First-principles data

Task: estimate the LAK on r2SCAN geometries result for an O atom (neighbours Ga at 1.84 Å (which has 3 O), Zn at 1.93 Å (4 O), In at 2.10 Å (6 O); 3.04 Å from the defect) at an O vacancy (charge +1; the missing O was bonded to 2 Ga and 1 Zn; nearest metals Ga at 1.6 Å, Zn at 1.7 Å, Ga at 2.1 Å, Zn at 3.6 Å and Zn at 3.6 Å) in non-crystalline InGaZnO4 formed by cooling at 3 kelvin per picosecond (remark: a learned potential made the glass; this form is never the stable one in HSE06).
Answer: s-like net spin within the atom's PAW radius 0.005 electrons and np↑ − np↓ within the atomic PAW sphere 0.059 electrons